Calculated properties

[LAK] Pt4Al (I4/m): theoretical Eg = 0.00 eV
[AM05] Sr2CoPt3Si4 (P-4m2): formation energy per atom = -0.83 eV per atom
[r²SCAN] In2GaSb3 (C2/m), C2/m ordering: DOS near EF (about ±0.4 eV) = 0.547 states/eV per atom, relative energy vs. Immm ordering = -4.962 meV/atom
[r²SCAN] TaAs2 (C2/m), +1.5% uniaxial strain along [010]: largest Ta–ligand distance in the first coordination shell = 3.473 Å, mean transverse normal strain = -0.294 %
[r²SCAN] InGaAl8As4Bi6 (Pm): ρ = 5.638 g/cm³, mean nearest-neighbour (NN) spacing = 2.584 Å, cell length a = 7.498 Å, b = 4.325 Å, lattice parameter c = 17.92 Å, angle β between the conventional lattice vectors a and c = 97.98 deg
[DFT-LDA] HgSnSeTe (P3m1): DOS near EF (about ±0.2 eV) = 0.256 states/eV per atom
[HSE] Hg2Cd3Se4Te (Imm2), +2% (100) biaxial strain: theoretical minimum direct band gap = 0.485 eV
[r²SCAN-L] Cr3B4 (Immm): DOS near EF (about ±0.2 eV) = 0.654 states/eV per atom
[GGA-PBEsol] tetragonal YNbO4 (I41/a), -2% (001) biaxial strain: photon energy at which the absorption coefficient reaches 10 μm⁻¹ = 4.335 eV, optical reflectivity at a wavelength of 589 nm = 16.98 %, n(589 nm) = 2.402, optical constant k at λ = 589 nm = 0.000, n(193 nm) = 2.636, optical constant k at λ = 193 nm = 0.975
[r²SCAN] Y2Co4Si3P (P4mm), +2% axial strain along [110] at fixed cross-section: mean nearest-neighbour (NN) spacing = 2.400 Å, min. P–1NN distance = 2.230 Å, largest P–ligand distance in the first coordination shell = 2.487 Å
[PET-MAD-S 1.6 (machine-learned potential)] AgSc3As2Te2 (P-4m2) (remark: without LO-TO splitting): maximum zone-center phonon frequency (no LO-TO splitting) = 283 cm⁻¹
[HSE06+D3] Hf3PtSe8 (P1), -3% biaxial strain in the (001) plane, other dimensions held: theoretical Eg = 0.78 eV